First-principles data

Q: What does r²SCAN give for Rb2AlH5 in Pnma?
A: The magnetization M is 0.00 Bohr magnetons per atom.

Q: What does the RPA on formation and cohesion (on r2SCAN's orbitals) give for tetragonal Li2(BF4)F in I4_1/amd?
A: The cohesive energy in the random-phase approximation is 4.62 eV atom⁻¹ and the RPA formation energy is -3.11 eV atom⁻¹.

Task: estimate the r²SCAN result for monoclinic Sc2Re2B2C in C2/m.
Answer: shear modulus 123 GPa and modulus of elasticity 311 GPa

Q: What does r2SCAN+DMFT at 600 K with U = 7.1 eV and a fixed double counting, paramagnetic give for rhombohedral Nd2Fe15Co2 in R-3m (u: 7.1, double counting: fixed, bands: r2scan, kelvin: 600) (remark: 4f levels left out; 4f moments left out)?
A: The DMFT spectral gap in the paramagnetic state is 0.0 eV, the maximum persistent local magnetic moment along one axis in the paramagnetic state (DMFT) is 1.71 μ_B and the maximum DMFT instantaneous local moment √⟨m_z²⟩ is 2.34 μ_B.